DFT results

rearranged form of amorphous Al2O3 with OH, recoil ejection of Al from the surface, kick along the outward normal to the Al atom, which has 4 Al-O bonds to the surface and lies 3.04 Å below the highest atom, 1.11 nm² cell at 0 K by r²SCAN molecular dynamics (remark: not checked against measurements; it probably comes clear as an ion, and the cost of making it neutral is counted; a learned potential made the glass) -> estimated residual outward kinetic energy of Al after escape, for a recoil energy of 20.33 eV 0.12 eV